First-principles data

PET-MAD-S 1.6+D3(BJ) (machine-learned potential) gives a Br atom occupying a S lattice site (Br_{S}) in ZrSSe [C2/m, monoclinic] (site fraction 1/12) a substitution energy E_sub of -0.41 eV. DFT (PBEsol) gives a Si atom occupying an Al lattice site (Si_{Al}) in CuAl [P-6m2, hexagonal] (site fraction 1/18) (remark: doubtful: it includes the strain energy of another functional's geometry) a substitution energy E_sub of 0.64 eV. PET-OMAD-S (machine-learned potential) predicts that a Sb atom occupying a Te lattice site (Sb_{Te}) (next to 3 Re) in Re3MoS4Te4 [R3m, rhombohedral] (site fraction 1/8) has a substitution energy E_sub of 0.34 eV. r2SCAN+D3(BJ) predicts that a Se atom occupying a S lattice site (Se_{S}) (site 2 of 5) in Zn2Cd2MgS5 [R3m, rhombohedral] (site fraction 1/20) (remark: doubtful: it includes the strain energy of another functional's geometry) has a substitution energy E_sub of 0.58 eV. revTPSS gives C substituting for N in Mg4HfN4 [P-43m] (1 in 16) (remark: doubtful: it includes the strain energy of another functional's geometry) a substitution energy E_sub of 3.80 eV. DFT (PBEsol) gives a Mo atom occupying a Ta lattice site (Mo_{Ta}) in RuWTa2 [P4/mmm, tetragonal] (site fraction 1/16) a substitution energy E_sub of 0.88 eV. DFT (PBEsol) predicts that a Si atom occupying a Sb lattice site (Si_{Sb}) (next to 3 B and 1 Ga) in GaBSb2 [R3m, rhombohedral] (site fraction 1/14) has a substitution energy E_sub of -0.13 eV. DFT (PBEsol) predicts that Cd substituting for Ga in YGa2 [P6/mmm] (1 in 16) (remark: doubtful) has a substitution energy E_sub of 0.65 eV. PET-OMat-S (machine-learned potential) gives a P atom occupying an As lattice site (P_{As}) in Cu4SbAs [P4mm, tetragonal] (site fraction 1/4) a substitution energy E_sub of 0.12 eV. DFT-LDA predicts that a Cu atom occupying a Mg lattice site (Cu_{Mg}) (site 1 of 2) in SnMg2SiN4 [I-4, tetragonal] (site fraction 1/8) (remark: doubtful: it includes the strain energy of another functional's geometry) has a substitution energy E_sub of 3.85 eV. DFT (PBEsol) predicts that C substituting for N (next to 6 Ti) in Ti3CrN4 [P4/mmm] (1 in 16) has a substitution energy E_sub of 1.92 eV. PBEsol+D3(BJ) gives a B atom occupying a Sn lattice site (B_{Sn}) in cassiterite (stannic oxide) (site fraction 1/8) (remark: doubtful: it includes the strain energy of another functional's geometry) a substitution energy E_sub of 2.48 eV.